RPBE ΔSCF on r2SCAN+rVV10 geometries predicts that a surface Co atom (bonded to 7 Si, and to S of the adsorbate; 0.5 Å below the adsorbate-free surface's top heavy atom) beside intact adsorbed thiophene on clean Si-Co-Si trilayer-terminated CoSi2(111) (surface coverage 0.91 nm⁻²) (remark: its lab check passed, but had no case like this) has a core-level Co 2p3/2 binding-energy shift (relative to the substrate's own line) of -0.06 eV.

r2SCAN + a Boltzmann size-effect model gives D022 NbPd3 (I4/mmm) ((001) top surface, current along [100], single crystal with fully diffuse surfaces) (remark: not checked against measurements; its bulk resistivity comes from a calculation that missed its lab check) a thin-film resistivity at 295 K (5 nm thick) of 21.7 μΩ cm, a thin-film resistivity at 295 K (10 nm thick) of 16.8 μΩ cm and a thin-film resistivity at 295 K (20 nm thick) of 14.0 μΩ cm.

HSE06 on r2SCAN geometries gives an O vacancy (charge +1; the missing O was bonded to 1 In, 1 Ga and 2 Zn; nearest metals Ga at 1.9 Å, Zn at 2.0 Å, Zn at 2.3 Å, In at 2.5 Å and Zn at 3.0 Å) in a-InGaZnO4 obtained at a quenching rate of 3 K ps⁻¹ (remark: not checked against measurements; a learned potential made the glass; this form is never the stable one in HSE06) a standard deviation of the whole ESR pattern from In, Ga and H hyperfine splittings of 59.0 mT, a standard deviation of the whole ESR pattern from In, Ga and H hyperfine splittings (without the nucleus that adds most) of 21.6 mT and a participation ratio of the spin (as a share of a cell of about 170 atoms) of 0.047.

ωB97X-D3(BJ) predicts that gaseous GeF4(NH3)⁻ (doublet, in loosely held pieces, anion of: amminetetrafluorogermanium) has a Hirshfeld charge on the Ge atom of 0.35 e, a least positive Hirshfeld charge on one F atom of -0.34 e, a most positive Hirshfeld charge on one F atom of -0.30 e, a Hirshfeld spin population on the Ge atom of 0.62, a lowest Hirshfeld spin population on one F atom of 0.04 and a highest Hirshfeld spin population on one F atom of 0.15.

r2SCAN+rVV10 on r2SCAN geometries gives (211) cleavage of Mo (molybdenum) (Im-3m) (interlayer spacing 1.29 Å at the cleavage plane) (remark: not checked against measurements) a relaxed work of separation (both faces together, in the 1×1 cell) of 6.96 J/m², a rigid work of separation (both faces together, unrelaxed) of 7.59 J/m² and a peak traction (in rigid separation, estimated at r2SCAN's peak opening) of 41.2 GPa.

DFT-HSE06 predicts that an O vacancy with added 2 F near the interface of amorphous SiO2 on amorphous InGaZnO4 (model 2) (3.2 Å into the amorphous InGaZnO4 from interface 1) (remark: one site in one model; includes a wider rearrangement of the stack; not checked against measurements) has a binding energy (positive if bound) relative to 2 free F atoms (charge 0 before and after) of 9.51 eV and a binding energy (positive if bound) relative to 2 free F atoms (Fermi level at the CBM of amorphous InGaZnO4) of 9.51 eV.

r2SCAN+rVV10 gives the band of the symmetric Si-H stretch of SiH3 bonded to Si (2 modes per cell) at the reacting site after the step Si2H6(g) → SiH3* + SiH3* (at the two atoms of one dimer (bare Si and bare Si)) on (001)-oriented Si0.5Ge0.5 (2×1 surface, H-capped apart from the active site) (2.5 nm² surface cell) (remark: the product may have lower forms) a harmonic wavenumber (intensity-weighted mean) of 2194 cm-1, an anharmonic wavenumber (Morse estimate) of 2117 cm-1 and a harmonic wavenumber with D in place of H of 1561 cm-1.

DFT-r2SCAN predicts that Ba-doped tetragonal (P42/nmc) ZrO2 with Ba on 3.12% of cation sites and compensating vacancies on 1.56% of O sites (epitaxially strained to the (111) plane of the polar phase at +2% biaxial strain, in its own lowest-energy orientation, single Zr31BaO63 SQS) (remark: the same calculation in r2SCAN+rVV10 missed its lab check; the tetragonal cell is distorted, and is tetragonal only on average) has an energy relative to the polar Pca21 film of 12.2 meV per formula unit.

transition-state theory on rev-vdW-DF2//r2SCAN+rVV10 predicts that the etch step (*Si)3Si(CH3) + H2O(g) + H2O(g) → (*Si)3Si(OH) + CH4(g) + H2O(g) (H2O replacing CH3, with a second H2O as the proton's relay) on Si(111), with one CH3 on each top Si atom (1.15 nm² cell) (remark: r2SCAN+rVV10 missed its lab check on barriers) has a log10 of the rate constant of crossing the barrier in s⁻¹ (from the adsorbed state, 25 °C) of -42.4, a log10 of the rate constant of crossing the barrier in s⁻¹ (from the adsorbed state, 250 °C) of -20.8 and a log10 of the rate constant of crossing the barrier in s⁻¹ (from the adsorbed state, 600 °C) of -9.4.

DFT-r2SCAN predicts that an O atom (bonded to 3 Ga at 1.85 to 1.99 Å) in a-GaZnO (Ga:Zn = 5:1) (defect-free, melt-quenched sample 2) (remark: such values missed their lab check; a learned potential made the glass) has a quadrupole coupling C_Q of ¹⁷O of 5.19 MHz and a field-gradient asymmetry η of 0.72.

DFT-HSE06 predicts that a substitutional N impurity complexed with the H interstitial (N(Ge)–H(i)) in diamond-cubic germanium (Fd-3m) (most stable geometry for each charge state) (remark: unreliable, as a carrier is only weakly bound) has a change in formation energy at a hydrostatic volume change of -1.5% (charge -1, Fermi level at the valence band top) of -41 meV.

DFT-r2SCAN gives an O atom (bonded to 4 In; 3.07 Å from the defect) at interstitial H (charge -1; as H on metal; nearest metals In at 1.8 Å, In at 2.1 Å, In at 2.9 Å, In at 2.9 Å and In at 3.2 Å) in a-In–Ga–Zn–O with cation ratio In:Ga:Zn = 10:1:1 (remark: such values missed their lab check; a learned potential made the glass; usually not the lowest form at this charge) a quadrupole coupling C_Q of ¹⁷O of -1.83 MHz and a field-gradient asymmetry η of 0.80.

PBEsol ΔSCF on r2SCAN+rVV10 geometries predicts that a surface O atom (bonded to 3 Zr; 1.9 Å below the surface's top heavy atom; one of 3 alike) of monoclinic ZrO2(-111) fluorinated to 18.0 F atoms/nm² (remark: its lab check passed, but had no case like this; the surface is metastable, as it has a lower form) has a core-level O 1s binding energy (from the vacuum level, calibrated to one measured line) of 538.03 eV and a core-level O 1s binding-energy shift (relative to the substrate's own line) of 0.51 eV.

a collision-limit estimate on ωB97M(2)//PBE0-D3(BJ) gives the gas-phase reaction InMe3(thf) → InMe3 + THF (thf: tetrahydrofuran) (remark: not checked against measurements) a log10 of an upper bound on the high-pressure rate constant in s⁻¹ (200 °C) of 11.6 and a log10 of an upper bound on the high-pressure rate constant in s⁻¹ (300 °C) of 12.8.

LAK on r2SCAN geometries gives an O atom (bonded to 1 In and 2 Ga; 2.43 Å from the defect) at interstitial H (charge -1; as H on metal; nearest metals Zn at 1.5 Å, Ga at 2.1 Å, In at 3.3 Å, Zn at 3.4 Å and Ga at 3.5 Å) in amorphous In-Ga-Zn oxide (In:Ga:Zn = 1:2:1) (remark: such values missed their lab check; a learned potential made the glass; usually not the lowest form at this charge; includes a lasting rearrangement of the glass) a quadrupole coupling C_Q of ¹⁷O of 5.29 MHz.

scalar-relativistic MP2 gives an isolated system of one neutral technetium atom and one neutral iridium atom (head-on impact, CM-frame energies, lowest electronic state obtained) (remark: not checked against measurements; lacks spin-orbit coupling, which matters here) a distance of closest approach (at 30 eV) of 1.383 Å and a distance of closest approach (at 100 eV) of 1.170 Å.

DFT-PBEsol predicts that Pca2₁ ZrO2 with 6.25% Dy on cation sites, compensated by vacancies on 1.56% of O sites (cell relaxed to zero stress, single Zr30Dy2O63 SQS, all units switched together via the tetragonal structure) (remark: the same calculation in r2SCAN+rVV10 missed its lab check; real films switch at far lower fields) has an intrinsic coercive field from the path's steepest slope (forward) of 7.4 MV/cm and an intrinsic coercive field from the path's steepest slope (backward) of 5.6 MV/cm.

DFT-r2SCAN gives Ga-doped tetragonal (P42/nmc) ZrO2 with Ga on 6.25% of cation sites and compensating vacancies on 1.56% of O sites (epitaxially strained to the (001) plane of the polar phase at 0% biaxial strain, in its own lowest-energy orientation, single Zr30Ga2O63 SQS) (remark: not checked against measurements) a mean optical permittivity of 4.96.

optB88-vdW//rev-vdW-DF2 predicts that Al(CH3O)(CH3)2(a) → Al(CH3)2(a) + CH3O(a) at the Al-terminated Al3Ta(110) surface (remark: this method puts whole depositions too far uphill) has a reaction energy (each species adsorbed separately) of 0.58 eV.

ωB97M-V/SMD//B3LYP-D4 gives the aqueous oxidation of the Si-Si bond of SiF-Si at a corner of a ten-atom cage cut from silicon and capped with H, as on a (111) face (a cluster model of silicon) by HO2⁻ (3 further explicit waters, etchant at 1 mol/L, multistep oxidation) (remark: this method missed its lab check; the change with temperature is unreliable) a Gibbs energy barrier at 80 °C (largest rise from the reactants or any minimum reached first, even off the path) of 62.6 kJ/mol and a log10 of the Eyring rate per bond in s⁻¹ (80 °C, 1 mol/L of etchant) of 3.6.

scalar-relativistic ωB97M-V predicts that an isolated system of one neutral molybdenum atom and one neutral tin atom (CM-frame energies, classical scattering off the repulsive wall of the lowest electronic state found) (remark: not checked against measurements) has a momentum-transfer cross section (at 100 eV) of 5.35 Å², a momentum-transfer cross section (at 300 eV) of 3.35 Å², a momentum-transfer cross section (at 1000 eV) of 1.87 Å² and a momentum-transfer cross section (at 3000 eV) of 1.02 Å².

rev-vdW-DF2//r2SCAN+rVV10 gives the reaction O(surface) + 2 HCl(g) → 2 Cl(surface) + H2O(g) on restructured clean m-HfO2(001) after substituting 2 Cl for each of 2.8 O atoms per nm² (1.05 nm² supercell) (remark: not checked against measurements; a rebuilt layer, which a real surface needn't reach) a mean reaction energy (from zero up to this coverage) of -1.73 eV and a mean reaction energy (from 0.9 per nm² up to this coverage) of -1.24 eV.

CCSD(T)//PBE0-D3(BJ) predicts that the gas-phase reaction CuCl(vtms) → CuCl + SiMe3(vinyl) (vtms: vinyltrimethylsilane) has a bond dissociation enthalpy at 298 K of 198.5 kJ/mol.

r2SCAN+rVV10 predicts that a 180° ferroelectric domain wall lying in the (21-30) plane of wurtzite Ga0.750Sc0.250N (stepped IDB* (a kink each 2½ cells), propagating through movement of those kinks, one randomly drawn configuration (216 sites)) has a mean bond length of Ga (inside a domain) of 1.958 Å, a mean bond length of Sc (inside a domain) of 2.069 Å, a mean bond length of Ga (at the wall) of 1.955 Å and a mean bond length of Sc (at the wall) of 2.063 Å.

ωB97M-V//r2SCAN+rVV10 gives H2 adsorbed on amorphous SiO2 with 4.1 OH per nm², carrying the product of O-H* + MoCp2H2 → O-MoH(C5H5)2* + H2 (surface cell area 1.45 nm²) (remark: not checked against measurements; one patch of a glass that a learned potential made; the precursor's own reaction is doubtful; the slab has a lower form) a molecular adsorption energy (negative if bound) of -0.14 eV.

PBEsol (partly with r2SCAN force constants) + T-matrix and Boltzmann transport gives interstitial O in AlSb (F-43m) (charge -2, no free-carrier scattering, 1e20 defects/cm³) (remark: the same calculation in r2SCAN missed its lab check on dopants that give free carriers; the defect's scattering is probably a little low) a mean phonon-defect scattering rate from the force-constant change alone (0.5 THz) of 0.18 ns⁻¹, a mean phonon-defect scattering rate from the force-constant change alone (1 THz) of 3.9 ns⁻¹, a mean phonon-defect scattering rate from the force-constant change alone (1.5 THz) of 67 ns⁻¹, a mean phonon-defect scattering rate from the force-constant change alone (2 THz) of 100 ns⁻¹ and a mean phonon-defect scattering rate from the force-constant change alone (3 THz) of 150 ns⁻¹.

ωB97X-D3(BJ) predicts that gaseous AlF3(NCMe) (name: (acetonitrile)trifluoroaluminium) has a zero-point energy of 1.515 eV.

r2SCAN+rVV10 predicts that La-doped tetragonal (P42/nmc) Hf0.5Zr0.5O2 with La on 12.5% of cation sites and compensating vacancies on 3.12% of O sites (epitaxially strained to the (111) plane of the polar phase at -2% biaxial strain, in its own lowest-energy orientation, single Hf14Zr14La4O62 SQS) (remark: the tetragonal cell is distorted, and is tetragonal only on average) has a density of 8.056 g/cm³ and an effective polar phonon frequency of 251 cm-1.

HSE06 + Boltzmann transport with a constant mean free path gives BaIr2Si2 (P2_1/c) (r2SCAN-relaxed structure, b < c < a) (remark: the same calculation in r2SCAN missed its lab check; so anisotropic that a polycrystal's value can lie far from the mean) an apparent carrier density from the size of the mean Hall coefficient at 295 K of 1.69 ×10²² cm⁻³ and a Hall mobility at 295 K per nm of mean free path of 0.999 cm²/(V s).

HISS predicts that F_O in a-In2O3 (O site with original O–In bond lengths of 2.06, 2.13, 2.21 and 2.44 Å, EF at the CBM, referenced to ½F2 and ½O2) (remark: a learned potential made the glass; not checked against measurements; one site in one model) has a formation energy (charge +1) of -0.90 eV.

scalar-relativistic r2SCAN predicts that an isolated system of one neutral zinc atom and one neutral lanthanum atom (sign convention: + for a positive La end, state: lowest found) has a dipole moment (1.3 Å apart) of 6.15 D, a dipole moment (1.4 Å apart) of 6.39 D, a dipole moment (1.5 Å apart) of 6.48 D, a dipole moment (1.6 Å apart) of 6.47 D, a dipole moment (1.8 Å apart) of 6.32 D and a dipole moment (2 Å apart) of 2.70 D.

rev-vdW-DF2 gives the reaction cyclo[CCHCH2CHCHCH]* → cyclo[CCHCHCHCHCH]* + H* on Co(0001) (remark: not checked against measurements) a reaction energy (each species adsorbed separately) of -0.47 eV.